Computed values

At the r2SCAN meta-GGA level, amorphous La$_2$O$_3$-doped SiO$_2$ (2.6 mol% La$_2$O$_3$) (remark: a learned potential made the glass) shows a static dielectric constant of 4.27.

At the r2SCAN with HSE06's shift level, amorphous Sn51Al24Si14Ga11 oxide (remark: a learned potential made the glass) shows a calculated Tauc gap of 3.03 eV and a refractive index at 633 nm of 1.892.

At the r2SCAN with HSE06's shift level, amorphous In46Zn32Sn22 oxide (remark: a learned potential made the glass) shows a refractive index at 633 nm of 2.114.

According to r2SCAN meta-GGA, amorphous HfO$_2$-MgO (50 mol% MgO, balance HfO$_2$) (remark: a learned potential made the glass) has a static dielectric constant of 15.9.

At the r2SCAN with HSE06's shift level, amorphous SiO$_2$-BaO-ZrO$_2$ (31 mol% BaO and 13 mol% ZrO$_2$, balance SiO$_2$) (remark: a learned potential made the glass) shows a calculated Tauc gap of 5.77 eV and a refractive index at 633 nm of 1.681.

At the r2SCAN with HSE06's shift level, amorphous Hf47Si31Zr13Mg9 oxide (remark: a learned potential made the glass) shows a calculated Tauc gap of 5.67 eV and a refractive index at 633 nm of 1.903.

At the r2SCAN+rVV10 level, amorphous HfO$_2$-ZrO$_2$-Al$_2$O$_3$ (32 mol% ZrO$_2$ and 10.5 mol% Al$_2$O$_3$, balance HfO$_2$) (remark: a learned potential made the glass) shows a density of 7.290 g/cm³, a Young's modulus of 138 GPa, a mean coordination of the cations of 6.04, a mean bond length of 2.066 Å and a formation energy of -3.61 eV/atom.

According to r2SCAN+rVV10, amorphous Nb$_2$O$_5$-doped HfO$_2$ (13.6 mol% Nb$_2$O$_5$) (remark: a learned potential made the glass) has a density of 8.103 g/cm³, a Young's modulus of 131 GPa, a mean coordination of the cations of 6.29, a mean bond length of 2.076 Å and a formation energy of -3.49 eV/atom.